With r2SCAN, we obtain for Ta3Ru2 (P4/mmm, No. 123) an electrons per atom (filled shells, Ta 5d) of 3.9, a band centre from the Fermi level (filled shells, Ta 5d) of -3.12 eV, an electrons per atom (filled shells, Ru 4d) of 7.3 and a band centre from the Fermi level (filled shells, Ru 4d) of -3.62 eV.